{"compound": "Mg₃Zn₄O₇", "space_group": "C2, #5", "system": "chlorine-for-oxygen substitution (site 3 of 4), 1/14 substitution", "method": "PBEsol", "substitution energy E_sub [eV]": 2.81}
{"compound": "La2Zn6SiGe", "space_group": "Amm2", "method": "PBEsol", "compression modulus [GPa]": 87}
{"compound": "NbW₃Si₈", "space_group": "P4/mmm, #123", "system": "arsenic-for-silicon substitution (site 4 of 4), 1/32 substitution", "method": "r²SCAN+SOC", "substitution energy E_sub [eV]": 0.28}
{"compound": "RbK₄CuSb₂", "space_group": "R-3m, #166", "system": "(10-10) surface plane, 8.5 Å thick", "method": "r²SCAN", "nearest-neighbor distance averaged over all atoms [Å]": 3.047, "separation of the film's two opposite outermost atomic planes [Å]": 9.413, "minimum distance between any two atoms [Å]": 2.400}
{"compound": "Ba₂CaPd₃O₆", "space_group": "Fmmm, #69", "system": "copper-for-palladium substitution (site 2 of 2), 1/6 substitution", "method": "r²SCAN+D3(BJ)", "total spin magnetic moment of the cell [μB]": 1, "maximum spin magnetic moment on a single atom [μB]": 0.589}
{"compound": "PtPdTe₃S", "system": "copper-for-platinum substitution in a sheet, 1/4 substitution", "method": "rVV10", "substitution energy E_sub [eV]": 1.17}
{"compound": "akimotoite (magnesium metasilicate)", "system": "ruthenium-for-magnesium substitution, 1/14 substitution", "method": "PBEsol", "substitution energy E_sub [eV]": 6.23}
{"compound": "D019 trititanium aluminide", "system": "neutral antisite aluminum on the titanium sublattice, Al-rich limit, 24-atom supercell", "method": "TPSS", "remark": "doubtful: it includes the strain energy of another functional's geometry", "energy of formation [eV]": -0.58}
{"compound": "RhIn₂", "space_group": "Fm-3m, #225", "system": "(111) surface plane, 14.5 Å thick", "method": "r²SCAN+SOC", "work function Φ [eV]": 4.09}
{"compound": "Ru₃Rh", "space_group": "Imm2, #44", "system": "(100) surface plane, 5.4 Å thick", "method": "PBEsol", "density of states N(E) averaged over approximately EF ± 0.2 eV [states/eV per atom]": 1.541}
{"compound": "ScCo₄Al₃", "space_group": "P4/mmm, #123", "method": "MS1", "density of states N(E) averaged over approximately EF ± 0.4 eV [states/eV per atom]": 0.397}
{"compound": "Ba₆Pd₂Zn", "space_group": "P-31m, #162", "system": "(11-20) surface plane, 15.7 Å thick", "method": "PBEsol", "computed VBM–CBM gap [eV]": 0.00}
{"compound": "Mg₃La₂Pd₂", "system": "film, in (100) orientation,, thickness t ≈ 14 Å (ordered-cell indices)", "method": "PBEsol", "work function Φ [eV]": 3.02}
{"compound": "ScAgGa", "space_group": "P-6m2, #187", "system": "neutral scandium-site vacancy, 36-atom simulation cell, with respect to the elemental phases", "method": "r²SCAN", "energy of formation [eV]": 2.45}
{"compound": "BaCuGa₂", "space_group": "Cmcm, #63", "system": "(001) surface plane, 10.6 Å thick", "method": "r²SCAN+D3(BJ)-ATM", "computed VBM–CBM gap [eV]": 0.00}
{"compound": "VCl3", "space_group": "P-31m", "system": "sheet, 1 layer", "method": "r²SCAN+D3(BJ)", "energy of cleavage [J/m²]": 0.22}